First-principles data

Within r²SCAN, LuCuSb2 (#129) (at the r2SCAN equilibrium geometry) is found to have a mean Fermi velocity of 10.4 ×10⁵ m/s.

Within GGA-PBEsol, YPdGa (#62) (relaxed using the r2SCAN functional, b the shortest axis and c the longest) is found to have a mean Fermi velocity of 4.40 ×10⁵ m/s.

ZrGa2 (Cmmm) (r2SCAN structure, axes a < c < b) was studied in HSE, where its mean Fermi velocity equals 7.44 ×10⁵ m/s.

Within r2SCAN + SOC, Mg2Rh5GeB2 (#127) (at the r2SCAN equilibrium geometry) is found to have a mean Fermi velocity of 4.83 ×10⁵ m/s.

Within r2SCAN + SOC, La7Ir3 (#186) (at the r2SCAN equilibrium geometry) is found to have a mean Fermi velocity of 1.98 ×10⁵ m/s.

CuPtAsS2 (#36) (r2SCAN-relaxed structure, a < c < b) was studied in r²SCAN (remark: its Fermi surface is small, so slight doping could change this greatly; it has a gap, or nearly one, in some functional, so may be no metal), where its mean Fermi velocity equals 2.56 ×10⁵ m/s.

Ba3Ir4Ge16 (I4/mmm) (r2SCAN structure) was studied in r2SCAN + SOC, where its mean Fermi velocity equals 3.26 ×10⁵ m/s.

Within HSE, rammelsbergite (NiAs2) (Pnnm) (r2SCAN structure, axes c < a < b) is found to have a mean Fermi velocity of 6.80 ×10⁵ m/s.

Within LAK, RbAu5 (#191) (at the r2SCAN equilibrium geometry) is found to have a mean Fermi velocity of 9.83 ×10⁵ m/s.

Nb2PdS6 (#12) (structure optimized with r2SCAN, axes chosen so that a > c > b) was studied in LAK (remark: without dispersion, so weakly bound layers or chains may lie too far apart; its Fermi surface is small, so slight doping could change this greatly; it has a gap, or nearly one, in some functional, so may be no metal), where its mean Fermi velocity equals 2.56 ×10⁵ m/s.

krutaite (copper diselenide) (at the r2SCAN equilibrium geometry) was studied in HSE, where its mean Fermi velocity equals 5.43 ×10⁵ m/s.

Ti2Rh (#139) (at the r2SCAN equilibrium geometry) was studied in LAK, where its mean Fermi velocity equals 4.98 ×10⁵ m/s.

ZrRhGe (#62) (relaxed using the r2SCAN functional, b the shortest axis and c the longest) was studied in r2SCAN + SOC, where its mean Fermi velocity equals 3.17 ×10⁵ m/s.

Within HSE, ScRe2O6 (#14) (structure optimized with r2SCAN, axes chosen so that a > c > b) is found to have a mean Fermi velocity of 3.24 ×10⁵ m/s.

Within GGA-PBEsol, NaLi5Sn4 (#160) (at the r2SCAN equilibrium geometry) is found to have a mean Fermi velocity of 5.46 ×10⁵ m/s.

Within r²SCAN, fcc calcium (#225) (at the r2SCAN equilibrium geometry) is found to have a mean Fermi velocity of 5.63 ×10⁵ m/s.

Y5Ni2Bi (I4/mcm) (r2SCAN structure) was studied in r2SCAN + SOC, where its mean Fermi velocity equals 2.13 ×10⁵ m/s.

Within r2SCAN + SOC, Pt3Bi2Se2 (I213) (r2SCAN structure) is found to have a mean Fermi velocity of 5.51 ×10⁵ m/s.

NaBa2O (#67) (r2SCAN-relaxed structure, a < c < b) was studied in LAK (remark: without dispersion, so weakly bound layers or chains may lie too far apart), where its mean Fermi velocity equals 4.72 ×10⁵ m/s.

half-Heusler MgCuSb (at the r2SCAN equilibrium geometry) was studied in r2SCAN + SOC, where its mean Fermi velocity equals 5.83 ×10⁵ m/s.

Within HSE, PbNbS2 (#194) (at the r2SCAN equilibrium geometry) is found to have a mean Fermi velocity of 9.93 ×10⁵ m/s.

B2 LaMg (#221) (at the r2SCAN equilibrium geometry) was studied in HSE, where its mean Fermi velocity equals 4.64 ×10⁵ m/s.

CuAuSn (#139) (at the r2SCAN equilibrium geometry) was studied in LAK, where its mean Fermi velocity equals 12.0 ×10⁵ m/s.

hexagonal close-packed strontium (at the r2SCAN equilibrium geometry) was studied in GGA-PBEsol, where its mean Fermi velocity equals 3.77 ×10⁵ m/s.